At the scalar-relativistic Hartree-Fock level, the F + Ca system (two neutral atoms in free space) (lowest electronic state found, relative to the separate atoms) (remark: not checked against measurements) shows a V(r = 0.125 Å) of 9169.4 eV, a V(r = 0.15 Å) of 6737.7 eV, a V(r = 0.2 Å) of 3932.0 eV, a V(r = 0.25 Å) of 2461.8 eV, a V(r = 0.3 Å) of 1639.5 eV and a V(r = 0.35 Å) of 1153.8 eV. According to ωB97M-V/C-PCM//B3LYP-D4, OH⁻-induced splitting of Ge(SiH3)2F-SiH3 (SiGe model cluster) at its Ge–Si bond under aqueous conditions (3 further explicit waters, etchant at 1 mol/L, associative path) (remark: this method missed its lab check) has a Gibbs free energy of association of the separated reactants into the reactant complex at 25 °C of 15.0 kJ/mol, a Gibbs activation energy ΔG‡ of TS1 measured from the separate reactants (2 H transfers with formation of the Ge-O bond, 25 °C) of 29.1 kJ/mol, a ΔG for forming the first intermediate, an adduct, from the separate reactants at 25 °C of -15.9 kJ/mol, a ΔG(isolated reactants → transition state 2) for cleavage of the Ge–Si bond at 25 °C of 102.4 kJ/mol, a Gibbs free energy of the second intermediate (bond cleaved, new group on the central atom) relative to the separated reactants at 25 °C of 73.3 kJ/mol and a ΔG(separated reactants → H-transfer TS3) at 25 °C of 83.6 kJ/mol. According to DFT-r2SCAN, interstitial F next to interstitial O in diamond cubic Si (Fd-3m) (charge +1, C1 but nearly Cs symmetry, local vibrational mode: the highest of 3, an asymmetric Si-O-Si stretch) has a kinetic energy distribution (KED) fraction for the O atom in the defect of 0.78, a mode KE fraction on one Si (1.61 Å from defect O) of 0.15, a mode KE fraction on one Si (1.66 Å from defect O) of 0.06 and an angular deviation from ⟨111⟩ of the motion of the oxygen atom in the defect of 14 °. According to DFT-PBEsol, interstitial chlorine atom at the 1/2⟨111⟩ edge dislocation in tungsten (W) (Im-3m, No. 229) (Burgers vector 1/2⟨111⟩, line along ⟨112⟩, glide plane (110), one defect per 7.7 Å of line) (remark: the same calculation in r2SCAN missed its lab check) has a defect–dislocation binding energy, positive for attraction of 6.13 eV.